Computed values

We ran GGA-PBEsol on rock salt GaN with Zn on 8.33% of the cation sites and Zr on 8.33% of the cation sites (stress-free, one quasi-random Ga40Zn4Zr4N48 cell) (remark: the same calculation in r2SCAN+rVV10 missed its lab check) and found that its energy relative to the wurtzite-type (B4) structure is 660.9 meV per formula unit. When Zn-Ti co-doped h-BN-like AlN (12.5% Zn, 12.5% Ti of cation sites), constrained to be planar (zero stress, one Al36Zn6Ti6N48 special quasirandom structure (SQS)) is calculated with r²SCAN (remark: not checked against measurements), the energy relative to the wurtzite-type (B4) structure is 165.9 meV per formula unit.